Computed values

crystal  space group  system  theory  remark  result
Cs2Cd2Br3Cl3  R-3m  -  GGA-PBEsol  without LO-TO splitting  highest Γ-point phonon frequency 250 cm-1
AgYSi  P-62m  -  GGA-PBEsol  doubtful  average DOS within approximately ±0.2 eV of the Fermi level 0.164 states/eV per atom
ZnCd2SSe2  I-4m2  -  Stillinger-Weber (force field)  -  Voigt–Reuss–Hill shear modulus 33.00 GPa; VRH Young's modulus 83.64 GPa; elastic stiffness c11 113.2 GPa; elastic stiffness c12 29.85 GPa; elastic stiffness c13 40.00 GPa; elastic stiffness c33 93.86 GPa
Al3CuNiIr  Cmcm  -  GGA-PBEsol  -  lowest optical-branch frequency at the BZ center (negative for an imaginary mode) -86.16 cm-1
W2Nb2As3P5  Cm  +2% [010] uniaxial strain, lateral dimensions fixed  PET-OMat-S (machine-learned potential)  -  energy relative to the unstrained structure 4.665 meV atom⁻¹; uniaxial stress (tension positive) 4.309 GPa
InBP2  P3m1  +3% [0001] uniaxial strain, lateral dimensions fixed  MACE-MPA-0 (machine-learned potential)  -  energy relative to the unstrained structure 8.481 meV atom⁻¹; uniaxial stress (tension positive) 4.669 GPa
CoS  P4/nmm  -  DFT-LDA  -  net magnetization 0.1 μ_B/atom
SnGeSSe  -  2D form  AM05  -  calculated energy band gap 0.9 eV